Computed values

According to r2SCAN+rVV10, a film of LaZn(100) on CuBr(100) (remark: this method failed a lab check: work of separation) has an ideal work of separation (W_sep) of 2.00 J/m².